Compound  Symmetry  System  Functional  Remark  Result
Al  P31m  Hg substituting for Al (site 1 of 4), 1 in 54  DFT-PBEsol  -  mean density of states in a window of roughly ±0.4 eV centred on E_F 0.452 states/eV per atom
YCu2Zn  Pnma, No. 62  -  DFT-r2SCAN  -  mean density of states in a window of roughly ±0.4 eV centred on E_F 0.498 states/eV per atom
Ti3Cu  Pm-3n, No. 223  neutral copper monovacancy, 32 atoms/cell  DFT-r2SCAN  -  mean density of states in a window of roughly ±0.4 eV centred on E_F 1.173 states/eV per atom
Cs2Cd2AsBi  P4mm, No. 99  substitutional gallium on the cadmium site, 1 out of 8  r²SCAN+rVV10+SOC  -  mean density of states in a window of roughly ±0.4 eV centred on E_F 0.102 states/eV per atom
ScNi2Al3  P63/mmc, No. 194  neutral antisite aluminum on the nickel sublattice, 48 atoms/cell  DFT-HSE06  -  mean density of states in a window of roughly ±0.4 eV centred on E_F 0.299 states/eV per atom
Hf3Co  Cmcm, No. 63  neutral hafnium monovacancy (15-fold site), 24 atoms/cell  DFT-HSE06  -  mean density of states in a window of roughly ±0.4 eV centred on E_F 0.786 states/eV per atom
SrLaRh2N2  P-4m2, No. 115  substitutional carbon on the nitrogen site, 1 out of 8  HSE12s  -  mean density of states in a window of roughly ±0.4 eV centred on E_F 0.259 states/eV per atom
Zr5InPb3  P63/mcm, No. 193  -  DFT (LDA)  -  mean density of states in a window of roughly ±0.4 eV centred on E_F 0.715 states/eV per atom
HfNi6Si4  P-6m2, No. 187  neutral silicon monovacancy (9-fold site), 33 atoms/cell  HSE12s  doubtful: the average over energy may be far from the value at the Fermi level itself, and can even change the other way  mean density of states in a window of roughly ±0.4 eV centred on E_F 0.362 states/eV per atom
Ba3LaTe4  Cmmm, No. 65  substitutional calcium on the barium site (site 1 of 2), 1 out of 12  DFT-HSE06  -  mean density of states in a window of roughly ±0.4 eV centred on E_F 0.295 states/eV per atom
Ti2CSi MAX phase  -  substitutional tin on the silicon site, 1 out of 8  DFT-PBEsol  -  mean density of states in a window of roughly ±0.4 eV centred on E_F 0.373 states/eV per atom
LiSr2RuO6  Fm-3m, No. 225  neutral ruthenium monovacancy, 40 atoms/cell  optB88-vdW  -  mean density of states in a window of roughly ±0.4 eV centred on E_F 0.658 states/eV per atom
ZrNbMn4  F-43m, No. 216  neutral antisite niobium on the manganese sublattice, 24 atoms/cell  DFT-PBEsol  -  mean density of states in a window of roughly ±0.4 eV centred on E_F 1.295 states/eV per atom; spin polarization P close to the Fermi level 11.27 %; total spin moment per cell 9.135 Bohr magnetons; largest local spin magnetic moment μ_spin 0.813 Bohr magnetons
La3Cu4Zn7  C2/m, No. 12  neutral zinc monovacancy (next to 3 Cu and 5 Zn), 28 atoms/cell  v2-sregTM  -  mean density of states in a window of roughly ±0.4 eV centred on E_F 0.610 states/eV per atom
Sn3Ge7Si2  C2, No. 5  neutral germanium monovacancy (site 6 of 6), 36 atoms/cell  r²SCAN+SOC  -  mean density of states in a window of roughly ±0.4 eV centred on E_F 0.178 states/eV per atom
NbVGe2Sb2  P4mm, No. 99  substitutional zirconium on the niobium site, 1 out of 4  DFT-PBEsol  -  mean density of states in a window of roughly ±0.4 eV centred on E_F 0.370 states/eV per atom
MgVGe  P4/nmm, No. 129  neutral germanium self-interstitial, 24 atoms/cell  DFT-r2SCAN  -  mean density of states in a window of roughly ±0.4 eV centred on E_F 0.316 states/eV per atom
Hf2Ta2C3N  Pmmm  -  HSEsol  -  mean density of states in a window of roughly ±0.4 eV centred on E_F 0.184 states/eV per atom
BaCuBi  P-6m2, No. 187  -  DFT-PBEsol  -  mean density of states in a window of roughly ±0.4 eV centred on E_F 0.358 states/eV per atom
Y2Pt9Ag  P4/mmm, No. 123  -  rev-vdW-DF2  -  mean density of states in a window of roughly ±0.4 eV centred on E_F 0.800 states/eV per atom
Ni4AgIn  F-43m, No. 216  neutral silver monovacancy, 24 atoms/cell  SOGGA  not the ground state; doubtful  mean density of states in a window of roughly ±0.4 eV centred on E_F 1.125 states/eV per atom
titanium tritelluride (TiTe3)  P-1, No. 2  -  SG4  -  mean density of states in a window of roughly ±0.4 eV centred on E_F 0.428 states/eV per atom
SnGe3Si10  R3m, No. 160  substitutional phosphorus on the silicon site (site 7 of 10), 1 out of 30  DFT-r2SCAN  -  mean density of states in a window of roughly ±0.4 eV centred on E_F 0.136 states/eV per atom
A15 Mo3Ge  -  substitutional cobalt on the germanium site, 25% Co substitution  DFT (LDA)  -  mean density of states in a window of roughly ±0.4 eV centred on E_F 0.717 states/eV per atom; spin polarization P close to the Fermi level -6.15 %; total spin moment per cell 0.495 Bohr magnetons; largest local spin magnetic moment μ_spin 0.400 Bohr magnetons